DFT results

am-InGaZnO4, O atom (bonded to 1 In, 1 Ga and 1 Zn; 3.09 Å from the defect) at interstitial H (charge +1; as a hydroxyl; nearest metals Zn at 2.3 Å, Ga at 2.4 Å, Zn at 2.8 Å, In at 3.0 Å and Ga at 3.1 Å) by LAK on r2SCAN geometries (remark: such values missed their lab check; a learned potential made the glass; the structure isn't a minimum in HSE06; includes a lasting rearrangement of the glass) → quadrupole coupling C_Q of ¹⁷O 4.72 MHz